LiBa2AgAs2 [P-6m2]
functional: DFT (PBEsol)
lowest optical phonon at the zone centre (negative if imaginary): 66.33 cm⁻¹